First-principles data

NbFeCoSi (F-43m)
functional: optB88-vdW
lowest zone-center optical phonon frequency (negative if imaginary): 196.3 1/cm